First-principles data

Task: estimate the r²SCAN result for BCo$_{2}$Fe in #62 (temperature: 600 K) (remark: metallic, and in good metals electrons carry most of the heat; the lattice part leaves out scattering by electrons, so may be too high).
Answer: lattice thermal conductivity 4.7 W/(m K), isotopically pure lattice thermal conductivity 4.7 W/(m K), lattice thermal conductivity in 100 nm grains 3.9 W/(m K), lattice thermal diffusivity 1.1 mm²/s, isochoric heat capacity 4.14 MJ/(m³ K) and heat capacity weighted anharmonic linewidth percent of frequency 1.9

Q: What does r²SCAN give for MgZnS2 in P-4m2 (at 600 K)?
A: The lattice thermal conductivity (a) is 8.4 W/(m K), the lattice thermal conductivity (b) is 8.4 W/(m K) and the lattice thermal conductivity (c) is 6.6 W/(m K).

Q: What does r²SCAN+rVV10 give for In$_{3}$S$_{8}$TiY$_{3}$ in #166 (temperature: 300 K)?
A: The lattice thermal conductivity (a) is 0.93 W/(m K), the lattice thermal conductivity (b) is 0.93 W/(m K) and the lattice thermal conductivity (c) is 0.37 W/(m K).

Q: What does r²SCAN+rVV10 give for TlTmSe2 in R-3m (at 300 K)?
A: The lattice thermal conductivity is 1.6 W/(m K), the isotopically pure lattice thermal conductivity is 1.6 W/(m K), the lattice thermal conductivity in 100 nm grains is 1.2 W/(m K), the lattice thermal diffusivity is 1.1 mm²/s, the isochoric heat capacity is 1.46 MJ/(m³ K) and the heat capacity weighted anharmonic linewidth percent of frequency is 2.6.

Task: estimate the r²SCAN result for CsO$_{8}$V$_{3}$ in #11 (temperature: 300 K).
Answer: lattice thermal conductivity 1.7 W/(m K), isotopically pure lattice thermal conductivity 1.7 W/(m K), lattice thermal conductivity in 100 nm grains 1.4 W/(m K), lattice thermal diffusivity 0.80 mm²/s, isochoric heat capacity 2.06 MJ/(m³ K) and heat capacity weighted anharmonic linewidth percent of frequency 2.6

Q: What does r²SCAN+rVV10 give for I$_{6}$SnTh in #163 (temperature: 300 K)?
A: The lattice thermal conductivity (a) is 0.35 W/(m K), the lattice thermal conductivity (b) is 0.35 W/(m K) and the lattice thermal conductivity (c) is 0.49 W/(m K).

Task: estimate the r²SCAN result for K$_{2}$O$_{9}$Ti$_{4}$ in #12 (temperature: 600 K).
Answer: lattice thermal conductivity 1.8 W/(m K), isotopically pure lattice thermal conductivity 1.8 W/(m K), lattice thermal conductivity in 100 nm grains 1.7 W/(m K), lattice thermal diffusivity 0.61 mm²/s, isochoric heat capacity 2.88 MJ/(m³ K) and heat capacity weighted anharmonic linewidth percent of frequency 6.4

Task: estimate the r²SCAN result for Al$_{2}$BaO$_{8}$Si$_{2}$ in #15 (temperature: 600 K).
Answer: lattice thermal conductivity (a) 1.6 W/(m K), lattice thermal conductivity (b) 1.4 W/(m K) and lattice thermal conductivity (c) 1.5 W/(m K)